Calculated properties

β-Si3N4(0001) with 6.0 NH2 and 6.0 NH per nm², band of the antisymmetric N-H stretch of weakly hydrogen-bonded NH2 bonded to Si (the higher in wavenumber of 2 such; one mode per cell) at the reacting site after the step N-H* + HfI4 → N-HfI3* + HI, 1.5 nm² cell by GGA-PBEsol (remark: not checked against measurements; the product may have lower forms) -> IR intensity per cell from the dynamic dipole normal to the surface 11 km/mol
low-cristobalite SiO2(101) (single-silanol coverage: 4.9 nm⁻²), band of the O-H stretch of OH bonded to Si (one mode per cell) at the reacting site before the step O-SiMe3* + AlMe3 → O-AlMe2* + SiMe4 (earlier: SiMe3(NMe2) binds at O-H and loses NMe2 as HNMe2), cell covering 1.6 square nanometres by GGA-PBEsol (remark: not checked against measurements; rough, from few k-points) -> IR band intensity per simulation cell (sum over both field directions parallel to the surface) 250 km/mol
hydroxylated α-Al2O3(0001), with 15.3 bridging OH per nm², band of the bend of OH bonded to two Al (the 3rd highest in wavenumber of 3 such; one mode per cell) at the reacting site before the step O-H* + SiPh(OMe)3 → O-SiPh(OMe)2* + MeOH, 1.4 nm² cell by r2SCAN+rVV10 (remark: not checked against measurements; less sure, as it couples to atoms that were held) -> IR intensity per cell from the dynamic dipole normal to the surface 4.9 km/mol
clean Ir(111), band of the in-plane vibration of H bonded to three Ir (the higher in wavenumber of 2 such; one mode per cell) at the reacting site before the step NMe2* + H* → HNMe2 (earlier: HNMe2 dissociates at a bond to H), cell covering 1.0 square nanometres by GGA-PBEsol (remark: not checked against measurements) -> IR intensity per cell from the dynamic dipole normal to the surface 0.3 km/mol